First-principles data

crystal, space group, system, method, volume [Å³ per atom]
InGaSSe, P3m1, under biaxial strain of +0.75% in the (0001) plane, rev-vdW-DF2, 26